formula; symmetry; case; functional; remark; result
β-Si₃N₄; P6₃/m; vacancy-Hf pair (VN–HfSi), charge +3, on the N site with 3 Si at 1.73 Å; r2SCAN; the vacancy's electrons may be shared out unevenly; "Bader charge of N (one atom 2.3 Å from the defect's centre) -2.07 e; Bader charge of N (mean over 2 atoms 2.4 Å from the defect's centre) -2.04 e; Bader charge of N (mean over 3 atoms 2.7 Å from the defect's centre) -2.29 e; Bader charge of Si (one atom 3.0 Å from the defect's centre) 2.92 e; Bader charge of Si (one atom 3.1 Å from the defect's centre, the lower in value of 2 sorts there) 2.92 e; Bader charge of Si (mean over 2 atoms 3.1 Å from the defect's centre, the higher in value of 2 sorts there) 3.08 e"
HfO₂(001) (monoclinic, clean surface); -; "N atom (in C10H30N5Ta; bonded to 2 C and Ta, and to Hf of the surface; N-C 1.48 Å, N-Ta 2.70 Å, N-surface Hf 2.25 Å) of reacted Ta(NMe2)5 (split into C8H24N4Ta (on Hf and O) and C2H6N (on Hf)), coverage 0.95 per nm²"; r2SCAN on r2SCAN+rVV10 geometries; "the surface is metastable, as it has a lower form; includes a rearrangement of the slab; other products may be lower"; "Bader charge of N (ground state) -1.25 e; Bader charge of N (with the core hole, counting its charge) -1.18 e; adsorbate's gain of Bader electrons with the core hole (which overstates the charge transfer) 0.23"
bare cubic TaN(100), distorted; -; "surface N atom (bonded to 4 Ta, and to Si of the adsorbate; 0.3 Å above the adsorbate-free surface's top heavy atom) beside intact adsorbed Si2Cl6, coverage 0.65 per nm²"; r2SCAN on r2SCAN+rVV10 geometries; "the thin slab distorts; the surface is metastable, as it has a lower form; partly dissociated, with a bond stretched by over 18%"; "Bader charge of N (ground state) -1.86 e; Bader charge of N (with the core hole, counting its charge) -1.53 e"
Si(100)-(2×1), with one OH and one H on each dimer, and every OH on the same side of the row; -; "N atom (in a molecule with no bond to the surface; bonded to N and C; accepting an H bond from O) of intact adsorbed benzotriazole, coverage 0.85 per nm²"; r2SCAN on r2SCAN+rVV10 geometries; "the surface is metastable, as it has a lower form; less sure, as electrons probably drifted into a level that the hole pulls down"; "Bader charge of N (with the core hole, counting its charge) -0.74 e; adsorbate's gain of Bader electrons with the core hole (which overstates the charge transfer) 0.12"
wurtzite AlN; P6₃mc; Y-Be pair (YAl–BeAl), charge -1; r2SCAN; -; "Bader charge of N (one atom 1.3 Å from the defect's centre) -2.27 e; Bader charge of N (one atom 1.9 Å from the defect's centre) -2.37 e; Bader charge of Al (mean over 2 atoms 2.7 Å from the defect's centre) 2.39 e; Bader charge of Al (one atom 2.8 Å from the defect's centre) 2.39 e; Bader charge of N (mean over 2 atoms 2.8 Å from the defect's centre) -2.28 e; Bader charge of N (mean over 2 atoms 2.9 Å from the defect's centre) -2.40 e"
hexagonal BN; -; H-Mg pair (Hᵢ–Mg_B), at the measured lattice, charge 0; r2SCAN; -; "Bader charge of N (one atom 3.5 Å from the defect's centre) -2.22 e; Bader charge of B (one atom 3.5 Å from the defect's centre) 2.20 e; Bader charge of B (mean over 2 atoms 3.7 Å from the defect's centre) 2.21 e"
wurtzite GaN; P63mc; K on Ga's site, charge -2, atom: N with 3 Ga at 1.85 to 1.86 Å and 1 K at 2.41 Å, 2.4 Å from the defect; r2SCAN; -; "Bader charge of N (ground state) -1.64 e; change in the Bader charge of N (from the perfect crystal) -0.03 e"